With HSE06, we obtain for N on O's site near the interface of amorphous HfO2 on amorphous In3GaZn2O8 (6.4 Å into the amorphous In3GaZn2O8 from interface 1, at a site bonded to 1 Ga + 2 In + 1 Zn) (remark: one site in one model; the glass itself may hold the carrier; includes a wider rearrangement of the stack; this method missed its lab check) a (+2/-1) charge transition level above the VBM of amorphous In3GaZn2O8 of 1.87 eV, a thermodynamic transition level (+2/-1), energy below the conduction band minimum of amorphous In3GaZn2O8 of 0.39 eV, a (+2/-1) charge transition level above the VBM of amorphous HfO2 of 2.03 eV and a thermodynamic transition level (+2/-1), energy below the conduction band minimum of amorphous HfO2 of 3.53 eV.